| Compound | Symmetry | Method | Result |
|---|---|---|---|
| Ca<sub>2</sub>GaSbSe<sub>5</sub> | No. 36 | r2SCAN+rVV10 | m*<sub>h</sub>,a 0.35 m₀; c-axis hole effective mass 0.53 m₀; hole eff. mass (b direction) 0.71 m₀ |
| Li<sub>6</sub>AsP | No. 187 | r2SCAN | calculated E<sub>g</sub> (direct) 2.52 eV |
| LaCo<sub>2</sub>Cu | No. 59 | r2SCAN | mean Bader basin volume V<sub>Bader</sub> of La 24.2 Å3; mean Bader basin volume V<sub>Bader</sub> of Co 15.8 Å3; mean Bader basin volume V<sub>Bader</sub> of Cu 17.0 Å3 |
| CaMg14MnO16 | Pmmm | r2SCAN+U shifted to the HSE06 gap | n (E ∥ a, λ = 589 nm) 1.76; b-axis refractive index at 589 nm 1.75; refractive index n<sub>c</sub> at 589 nm 1.75 |